rhombohedral PbSc₂SnO₆ [No. 155] / DFT (PBEsol) / ρ: 6.576 g/cm³ / mean nearest-neighbor separation: 2.040 Å / unit-cell parameter a: 5.639 Å / c-axis length: 14.08 Å / average of the 6 shortest interatomic distances from the Sc site: 2.112 Å
hexagonal Na₂TlBC₂ [No. 187] / DFT (PBEsol) / ρ: 5.166 g/cm³ / c-axis length: 8.819 Å